Crystal & System & Theory & Remark & Local s spin magnetization inside the PAW sphere [electrons] & p contribution to the atom's net spin in its projector augmented-wave (PAW) sphere [electrons] \\
\hline
a-InGaZnO₄ (low density, 4.75 g/cc) & O atom (neighbours Ga at 1.87 Å (which has 4 O), In at 2.14 Å (5 O), In at 2.20 Å (4 O); 3.39 Å from the defect) at an O vacancy holding one H (charge 0; as H on metal; the missing O was bonded to 1 In, 1 Ga and 1 Zn; nearest metals Zn at 1.7 Å, Ga at 1.9 Å, In at 2.8 Å, Ga at 3.2 Å and Zn at 3.7 Å) & r²SCAN & a learned potential made the glass; it may ionize in a larger cell; this form is never the stable one in HSE06 & 0.009 & 0.032 \\